At the CCSD(T)//ωB97X-D3(BJ) level, electron-attachment-induced dissociation of gaseous LaS into La⁻ and a neutral sulfur atom (remark: not checked against measurements; an atom's spin-orbit lowering may be too small) shows a reaction threshold energy from thermochemistry at 0 K of 5.30 eV.
According to HSE, Te on Si's site next to a vacancy of Si in diamond cubic Si (Fd-3m) (net spin 1 μB at charge +1 and 2 μB at charge 0) (remark: the spin is unsure; such values missed their lab check) has a Franck–Condon shift d_FC in charge state +1, from the geometry of charge state 0 of 0.20 eV, a Huang–Rhys S of the final charge state +1 after a vertical transition at the geometry of charge state 0 of 15, an effective harmonic phonon energy of the q = +1 potential energy curve in the +1/0 configuration coordinate diagram of 13 meV, a Franck–Condon shift d_FC in charge state 0, from the geometry of charge state +1 of 0.26 eV, a Huang–Rhys S of the final charge state 0 after a vertical transition at the geometry of charge state +1 of 19 and an effective harmonic phonon energy of the q = 0 potential energy curve in the +1/0 configuration coordinate diagram of 14 meV.
According to HSE, V_O + 2 H near the a-Al2O3/a-InGaZnO4 interface (in the amorphous Al2O3, 1.4 Å away from interface 2) (remark: one site in one model; the passivant doesn't stay bonded at the defect) has a net spin polarization N↑ − N↓ in charge state +4 of 0.00 μB.
According to ωB97M-V//r²SCAN+rVV10, diethyl disulfide adsorbed on methylated a-SiO2 slab modeling SiOCH, bearing 2.8 Si-CH3 groups and 1.4 OH groups per nm² (lateral cell area: 1.45 nm²) (remark: not checked against measurements; one patch of a glass that a learned potential made; the slab may have a lower form) has a molecular ΔE_ads (negative for binding) of -0.80 eV.